| Compound | Symmetry | Case | Functional | Remark | Result |
|---|---|---|---|---|---|
| aqueous cleavage of the Si-O bond of Si(CH3)-O at a corner of the cage Si4O6, whose other corners bear H (a cluster model of a low-k organosilicate) by OH⁻ | - | 1 M etchant, 3 more waters treated explicitly, direct channel with no intermediate adduct, distinct from the lowest-lying path found | r²SCAN-D4/SMD//B3LYP-D4 | this method missed its lab check | Gibbs free energy barrier at 25 °C (largest rise from the reactants or any preceding minimum) 67.6 kJ mol⁻¹ |
| amorphous HfO2 film surface with an areal OH density of 6.7/nm² | - | reaction O-H* + HfCp2Cl2 → O-Hf(C5H5)2Cl* + HCl (HfCp2Cl2 = dichlorobis(cyclopentadienyl)hafnium) at a full inhibitor layer of (dimethylamino)trimethylsilane (bound by SiMe3(NMe2) + H* → SiC3H9* + C2H7N; 2.5 per nm²), cell footprint 1.19 nm² | HSE06-D3(BJ)//r²SCAN+rVV10 | not checked against measurements; one patch of a glass that a learned potential made | apparent activation energy relative to the separated reactants 1.02 eV; activation barrier relative to the adsorbed state 1.97 eV; transition-state destabilization by the inhibitor (positive if raised), inhibited minus uninhibited surface at their respective best sites 1.82 eV; net reaction energy with reactants and products at infinite separation 1.72 eV |
| Al | Fm-3m | cleavage on the (210) plane, cut between atomic planes 0.89 Å apart | r2SCAN meta-GGA | - | cleavage stress σ at an opening of 1.4 Å (unrelaxed) 8.22 GPa; cleavage stress σ at an opening of 1.9 Å (unrelaxed) 5.52 GPa; cleavage stress σ at an opening of 2.6 Å (unrelaxed) 2.88 GPa; cleavage stress σ at an opening of 3.6 Å (unrelaxed) 1.00 GPa |
| gaseous TaF4(NMe2) | - | - | PBE0-D3(BJ) | - | dipole moment 3.68 D; HOMO energy, E_HOMO -7.88 eV; calculated energy difference between the LUMO and the HOMO 5.75 eV; zero-point correction 240.1 kJ mol⁻¹; S⦵(298 K) 434 J/(mol K); harmonic frequency of the mode with the highest IR intensity 640 1/cm |
| ScAu4 | I4/m | - | r2SCAN meta-GGA | - | a 6.608 Å; cell length c 4.056 Å |
| HI(a) → H(a) + I(a) step on a hexagonal MoSi2(10-11) slab terminated by Si | - | - | rev-vdW-DF2 | this method missed its lab check | intrinsic activation energy of the surface step, from the adsorbed reactant 0.03 eV; TS energy vs. gas-phase reactant -0.28 eV |
| gaseous CoFCl | - | name: chlorofluorocobalt | B2GP-PLYP-D3(BJ)//ωB97X-D3(BJ) | not checked against measurements | vertical ionization energy 11.07 eV; adiabatic IE 10.88 eV |
| dissociation of adsorbed BHOC(CH3)(CHC(CH3)(O)) into adsorbed BOC(CH3)(CHC(CH3)(O)) and an adsorbed H atom on the (110) surface of Mo | - | - | harmonic transition-state theory on r²SCAN+rVV10//rev-vdW-DF2 | the same calculation in rev-vdW-DF2 missed its lab check on barriers | log10 k_fwd (s⁻¹) at 200 °C 11.2; log10 k_fwd (s⁻¹) at 300 °C 11.6; log10 k_fwd (s⁻¹) at 400 °C 11.9; log10 of the reverse rate constant in s⁻¹ at 300 °C, per site at unit coverages 11.0 |
| RuSi | Pm-3m, #221 | (110)-oriented surface | optB88-vdW//rev-vdW-DF2 | not checked against measurements | surface energy per unit area 1.6 J/m2 |
| the reaction CH2CH(CH2)OH* → CH2C(CH2)OH* + H* on Ir(111) | - | - | optB88-vdW//rev-vdW-DF2 | the same calculation in rev-vdW-DF2 missed its lab check | intrinsic activation energy of the surface step, from the adsorbed reactant 0.62 eV |
| clean TiN(100) slab | - | N atom (in C2H6N; bonded to 2 C, and to Ti of the surface) of the adsorbed product of the step HfCp(NMe2)3 → Hf(C5H5)(NMe2)2* + NMe2*, at a coverage of 0.86/nm² | r²SCAN ΔSCF on r²SCAN+rVV10 geometries | its lab check passed, but had no case like this; the program warned about the relaxation's electronic state; the product may have lower forms | initial-state term of ΔE_B(N 1s) relative to the substrate line -0.30 eV |
| low-density a-InGaZnO4 (ρ = 4.75 g/cm³) | - | In atom (bonded to 5 O; 2.49 Å from the defect) at an O vacancy holding two H (charge +2; as one H on metal and a hydroxyl; the missing O was bonded to 2 In, 1 Ga and 1 Zn; nearest metals Ga at 1.9 Å, In at 2.2 Å, In at 2.6 Å, Zn at 2.6 Å and Zn at 3.5 Å) | LAK on r²SCAN geometries | such values missed their lab check, which had only other elements; a learned potential made the glass | ¹¹⁵In quadrupolar coupling constant C_Q 180 MHz |
| gas-phase ion-pair formation e⁻ + SeMe(NCO) → Se(NCO)⁻ + CH3⁺ + e⁻ | - | - | ωB97M-V//ωB97X-D3(BJ) | not checked against measurements | thermodynamic threshold energy at 0 K 9.76 eV |
| Sc/Ta co-doped tetragonal Hf0.5Zr0.5O2 (P42/nmc) with 12.5% Sc and 12.5% Ta on the cation sites | - | stress-free, Hf12Zr12Sc4Ta4O64 SQS supercell, one configuration | r²SCAN+rVV10 | - | cell volume divided by the number of cation sites 33.13 Å^3 |
| Hf | P63/mmc | O trapped at a vacancy, vacancies in equilibrium, under 1 bar of O2, if no compound forms | r2SCAN meta-GGA | not checked against measurements; a site further from the vacancy may bind it more; beyond the dilute limit, so only a formal value | log₁₀ solubility of O (O/host atomic ratio) at 100 °C 43.6; log₁₀ solubility of O (O/host atomic ratio) at 400 °C 22.5; log₁₀ solubility of O (O/host atomic ratio) at 800 °C 12.8 |
| 4H-SiC | - | Fe replacing Si, site 2b, first coordination shell 4 × C, average site–C distance 1.89 Å | DD-RSH-CAM | less sure for a partly filled d or f shell; this method missed its lab check | E(+/0) - E_VBM 0.40 eV; E_CBM - E(+/0) 2.94 eV; E(0/-) - E_VBM 0.88 eV; E_CBM - E(0/-) 2.45 eV |
| bond scission of adsorbed CHOH that gives COH* and H* on cobalt (0001) | - | - | optB88-vdW//rev-vdW-DF2 | the same calculation in rev-vdW-DF2 missed its lab check; no saddle was found on the path | ΔE_max of the proposed path vs. adsorbed reactant 0.16 eV |
| α-quartz SiO2 | P3221 | interstitial F next to interstitial H, net spin 1 μB at charge -1 and 0 μB at charge -2 | HSE06 hybrid DFT | one charge is never the lowest (negative U); the pair isn't bound at some charges; such barriers missed their lab check, and real ones can be far lower | E_b,n (classical, CC diagram, q = -1 before capture) 0.00 eV; Marcus barrier for conduction-band electron capture by the -1 charge state 0.01 eV; nonradiative hole capture barrier in the Marcus approximation, charge state -2 before capture 1.05 eV |
| Ag(100) surface carrying 9.0 adsorbed bromine atoms per nm², with no termination before adsorption | - | reaction HBr(g) → Br(surface) + 1/2 H2(g), simulation cell with a 1.33 nm² cross-section parallel to the surface | r²SCAN+rVV10 | this method missed its lab check; a rebuilt layer, which a real surface needn't reach | average reaction energy from zero to this coverage -1.07 eV |
| the reaction CH3NCH* → CH3NC* + H* on Al-terminated γ-TiAl(110) | - | - | optB88-vdW//rev-vdW-DF2 | not checked against measurements | reaction energy for separately adsorbed reactants and products -0.41 eV |
| the MnP-type NiSi(010) / 7 atomic planes of N-terminated rock-salt TiN(111) / bcc W(110) junction | - | listed from the bottom up, matched at 4:15:16 surface cells, strained by up to 4.1%, close-packed rows parallel | DFT (PBEsol) | the same calculation in r2SCAN missed its lab check; an idealized interface; a lower structure may exist | work of adhesion (between the lower NiSi and the TiN) 3.00 J/m²; interfacial adhesion energy of the top W on TiN 5.75 J/m2 |
| 2H-MoS2:V (P63/mmc, [V] = 7.7×10²⁰ cm⁻³, 4.17% of Mo sites) | - | layered bulk, neutral dopants in a periodic supercell, undoped r2SCAN+rVV10 lattice parameters, without SOC | TASK on r²SCAN+rVV10 geometries | not checked against measurements | Ω_cell × rms hole–dopant matrix element M_kk′ for k and k′ 0.66 Å⁻¹ apart at 0.62 eV from the band edge 87 eV Å³ |
| dipolar dissociation (DD) channel e⁻ + Si(CF3)Cl2 → Cl⁻ + [Si(CF3)Cl]⁺ + e⁻ (gas phase) | - | - | CCSD(T)//ωB97X-D3(BJ) | not checked against measurements | thermodynamic threshold energy at 0 K 9.26 eV |
| the gas-phase reaction Ge(dmamp)2 → Ge(dmamp) + dmamp | - | dmamp: 1-dimethylamino-2-methyl-2-propoxo | a collision-limit estimate on ωB97M-V//PBE0-D3(BJ) | not checked against measurements | upper limit of log10 k∞ (k∞ in s⁻¹) at 200 °C -22.9; upper limit of log10 k∞ (k∞ in s⁻¹) at 300 °C -15.1; upper limit of log10 k∞ (k∞ in s⁻¹) at 400 °C -9.6 |